First-principles data

We ran rev-vdW-DF2 on Al(CH3)3Cl adsorbed on Ru(0001) (remark: this method missed its lab check; a bond is so stretched that an adsorbate may be little more than its pieces; some starts fell apart, so it may be short-lived) and found that its formation energy referenced to solid Al and gas-phase CH₄, HCl and H₂ is -1.87 eV.

We ran RPBE//rev-vdW-DF2 on CH₃CH₂C(O)CCCHCHCH(ads) on Mo(321) (remark: the same calculation in rev-vdW-DF2 missed its lab check) and found that its formation energy referenced to gas-phase CH₄, H₂O and H₂ is 8.04 eV.

We ran r²SCAN on a molecule of H₂ occupying an interstice of an amorphous InGaZnO₄ network quenched at 3 kelvin per picosecond (mean for sites next to voids, Fermi energy at the conduction band edge, with respect to gaseous H₂) (remark: a learned potential made the glass; not checked against measurements) and found that its energy of formation at charge 0 with H₂ remaining intact is 0.18 eV.